Computed values

DFT-r2SCAN gives B_N⁰ in NaSr₄B₃N₆ (space group Im3̄m) (28-atom cell) a mean outward shift of the defect site's first shell of neighbours of 0.318 Å and a largest shift of a host atom of 0.318 Å.

DFT-HSE06 gives V_S⁰ (site 4 of 6) in MgCdZn₄S₆ (space group P3m1) (36-atom cell) a mean outward shift of the defect site's first shell of neighbours of -0.170 Å and a largest shift of a host atom of 0.533 Å.